DFT results

1. monoclinic ZrO2 (P21/c), vacancy of O next to a vacancy of O, charge +1, spin 1/2, on the O site with 4 Zr at a mean 2.21 Å and the O site with 3 Zr at a mean 2.09 Å, about C1 symmetry, nucleus: Zr with 5 O at 2.03 to 2.23 Å, 3.47 Å from the atom with the most spin: DD-PBE0 on HSE06 geometries (remark: hardly checked against measurements for such a metal; much of the isotropic part may be the PAW potential's error; the isotropic part is numerically unsure by about 3 MHz; the orbital term is left out, and may be large; the isotropic part lacks core polarization) ⁹¹Zr isotropic hyperfine coupling constant -15.5 MHz